Simulation summary

Task: estimate the DFT (PBEsol) result for Cr2WTa3C6 (P3).
Answer: density of states within about 0.4 eV of the Fermi energy 0.422 states/eV per atom

Task: estimate the DFT (LDA) result for CuGa5Se8 (P-42m) (remark: doubtful: it includes the strain energy of another functional's geometry).
Answer: formation energy from the elements -0.52 eV/atom

Task: estimate the DFT (r2SCAN) result for Fe2Si2O7 (C2/c, monoclinic).
Answer: largest local magnetic moment (spin contribution) 4.130 Bohr magnetons

Q: What does DFT (r2SCAN) give for KLaZr2Se6 (P4/mmm, tetragonal)?
A: The volume is 28.4 Å³ per atom.

Task: estimate the DFT (PBE) result for LiIn (Pm-3m, cubic).
Answer: average Fermi velocity 12.16 10⁵ m/s, modulus of rigidity (Hill average) 19.13 GPa, VRH-averaged elastic modulus E 48.18 GPa, second-order elastic constant C11 43.10 GPa, second-order elastic constant C12 28.54 GPa and second-order elastic constant C44 35.67 GPa

Q: What does LAK give for TiHfCN (P4/mmm) (-1.6% biaxial strain in the (100) plane)?
A: The computed electronic band gap is 0.00 eV.

Task: estimate the DFT (r2SCAN) result for a sheet of In3GaSe3S (+2.4% biaxial strain in its plane).
Answer: computed minimum direct band gap 1.564 eV

Q: What does DFT (LDA) give for Cd2HgS3 (I-4m2, tetragonal) (-1% biaxial strain in the (001) plane)?
A: The volume is 23.9 Å³ per atom.